compound	space group	functional	calculated band gap [eV]	expt.
Fe2O3	Cm, No. 8	r2SCAN+U	1.81	Fe2O3 (R-3c): band gap 2.3 eV (approximate)
NiTh	Pnma, No. 62	GGA-PBE	0.00	-
INZr	P-3m1, No. 164	HSE	1.51	-
Cs3CrF5	P4/mmm	r2SCAN+U	2.27	-
CaF4Lu2O2	P-3m1, No. 164	HSE	6.77	-
CuGeLi2	F-43m, No. 216	r²SCAN	0.00	-
ClHg2I	P3m1, No. 156	HSE	1.99	-
Hg3S2	C2/m	HSE06+D3	0.94	-